r2SCAN with a full core hole predicts that an O atom (neighbours Ga at 1.85 Å (which has 4 O), In at 2.12 Å (6 O), Zn at 2.13 Å (4 O), In at 2.52 Å (6 O)) in melt-quenched amorphous InGaZnO$_{4}$ (quench rate 3 K/ps) (defect-free, quenched sample 8, 1 eV broadening, energy scale calibrated to ZnO's measured peak) (remark: such values missed their lab check; a learned potential made the glass) has an E$_{onset}$ (O K-edge, σ = 0.25 Mb) of 531.74 eV, an intensity-weighted mean energy of the O K-edge absorption (528–548 eV) of 538.34 eV, a location of the 1st of 3 maxima in the O K-edge absorption cross-section of 533.5 eV, an O K-edge XAS peak position (peak 2 of 3) of 537.3 eV and an O K-edge absorption peak energy (3rd of 3 peaks) of 538.7 eV.